{"formula": "YThHfN₃", "sg": "P3m1", "xc": "r²SCAN", "volumetric mass density [g cm⁻³]": 10.53, "signed distance to the hull of all other phases (positive above) [meV/atom]": 49, "cohesive energy per atom [eV per atom]": 6.98, "density of states at the Fermi level [per eV per atom]": 0.22}
{"formula": "Ba₄Sr₄Bi₃SbTe₂", "sg": "C2", "xc": "r2SCAN+rVV10", "modulus of rigidity [GPa]": 19, "elastic modulus [GPa]": 47}
{"formula": "Sr2Ca2GeTe2", "sg": "Fdd2", "case": "(001) surface", "xc": "r2SCAN+rVV10", "surface energy per unit area [J m-2]": 0.69}
{"formula": "BeAl₂SiN₄", "sg": "Pmn2₁", "xc": "r²SCAN", "formation energy per atom [eV per atom]": -1.49}